Simulation summary

Formula & Case & Functional & Remark & Shortest bond from adsorbate F to surface Hf [Å] & Largest change in S-F bond length on adsorption [Å] \\
\hline
SF6 adsorbed on bare monoclinic HfO2(001) & coverage 0.95 per nm², intact & r²SCAN+rVV10 & the surface is metastable, as it has a lower form & 2.46 & 0.070 \\